Calculated properties

ωB97X-D3(BJ) run on gaseous Pt(CO)2(OH2), name: aquadicarbonylplatinum finished: Hirshfeld atomic charge of Pt = 0.06 e, Hirshfeld charge per carbonyl ligand = -0.08 e, Hirshfeld charge on the aqua ligand = 0.11 e
ωB97X-D3(BJ) run on gaseous PtBr(CO)⁻, singlet, anion of: bromo(carbonyl)platinum finished: Hirshfeld atomic charge of Pt = -0.20 e, Hirshfeld atomic charge of Br = -0.50 e, q_Hirshfeld(CO) = -0.30 e
ωB97X-D3(BJ) run on gaseous PtCl2(CO), name: carbonyldichloroplatinum finished: Hirshfeld atomic charge of Pt = 0.42 e, Hirshfeld charge per Cl atom = -0.27 e, q_Hirshfeld(CO) = 0.12 e
ωB97X-D3(BJ) run on gaseous PtO2⁺, doublet, cation of: platinum dioxide finished: Hirshfeld atomic charge of Pt = 0.96 e, least positive Hirshfeld partial charge among the oxygen atoms = 0.01 e, most positive oxygen Hirshfeld atomic charge = 0.03 e, Hirshfeld Nα − Nβ for the Pt atom = 0.96, least positive Hirshfeld spin population of any oxygen atom = -1.12, highest Hirshfeld spin population among the oxygen atoms = 1.16
ωB97X-D3(BJ) run on gaseous PtO2⁻, doublet, anion of: platinum dioxide finished: Hirshfeld atomic charge of Pt = 0.01 e, Hirshfeld charge per O atom = -0.51 e, Hirshfeld Nα − Nβ for the Pt atom = 0.46, Hirshfeld ρs per O atom = 0.27
ωB97X-D3(BJ) run on gaseous PtF6⁺, quartet, cation of: platinum hexafluoride finished: Hirshfeld atomic charge of Pt = 1.25 e, Hirshfeld charge per F atom = -0.04 e, Hirshfeld Nα − Nβ for the Pt atom = 1.36, Hirshfeld ρs per F atom = 0.27
ωB97X-D3(BJ) run on gaseous PtBr⁻, singlet, anion of: platinum monobromide finished: Hirshfeld atomic charge of Pt = -0.53 e, Hirshfeld atomic charge of Br = -0.47 e
ωB97X-D3(BJ) run on gaseous Pt(O2CH)⁻, singlet, rearranged, anion of: (formato)platinum finished: Hirshfeld atomic charge of Pt = -0.42 e
ωB97X-D3(BJ) run on gaseous Pt(CO)2(CNMe)⁻, doublet, anion of: dicarbonyl(methyl isocyanide)platinum finished: Hirshfeld atomic charge of Pt = -0.02 e, Hirshfeld charge per carbonyl ligand = -0.30 e, Hirshfeld charge on the methyl isocyanide ligand = -0.37 e, Hirshfeld Nα − Nβ for the Pt atom = 0.15, spin population of each coordinated CO from Hirshfeld analysis = 0.18, Hirshfeld spin population on the methyl isocyanide ligand = 0.49
ωB97X-D3(BJ) run on gaseous PtHMe3⁻, doublet, anion of: hydridotrimethylplatinum finished: Hirshfeld atomic charge of Pt = 0.19 e, Hirshfeld charge of the lone H atom attached to the central Pt atom = -0.12 e, lowest Hirshfeld charge on a single methyl ligand = -0.41 e, most positive methyl ligand charge (Hirshfeld) = -0.25 e, Hirshfeld Nα − Nβ for the Pt atom = 0.62, Hirshfeld spin on the terminal H bound directly to the central Pt = 0.14
ωB97X-D3(BJ) run on gaseous Pt(OAc)2⁻, doublet, anion of: bis(acetato)platinum finished: Hirshfeld atomic charge of Pt = 0.14 e, Hirshfeld charge on each acetato ligand = -0.57 e, Hirshfeld Nα − Nβ for the Pt atom = 0.88, Hirshfeld spin population on each acetato ligand = 0.06
ωB97X-D3(BJ) run on gaseous PtBr2(CO)2, name: dibromodicarbonylplatinum finished: Hirshfeld atomic charge of Pt = 0.31 e, Hirshfeld charge per Br atom = -0.24 e, Hirshfeld charge per carbonyl ligand = 0.09 e